hydroxylated (101) face of α-cristobalite SiO2 with 4.9 OH nm⁻² present as single silanols, band of the torsion of OH bonded to Si (mixed with the bend of MoH bonded to two N and O; the highest in wavenumber of 3 such; one mode per cell) at the reacting site after the step O-Mo(NMe2)3* → O-MoH(NMe2)2* + MeN=CH2 (earlier: Mo(NMe2)4 binds at O-H and loses NMe2 as HNMe2), 1.6 nm² cell by r2SCAN+rVV10 (remark: the product may have lower forms) -> share of the named motion in the band 53 %